Simulation summary

We ran r²SCAN+rVV10 on C12H14O2 in P-1 and found that its density of states effective mass for electrons is 6.1 m0, its NC (300 K) is 3.8e+20 per cm³, its energy offset of the second conduction band from the first is 0.07 eV, its effective hole mass is 5.6 m0, its hole DOS effective mass is 6.7 m0 and its Nv at 300 K is 4.3e+20 per cm³.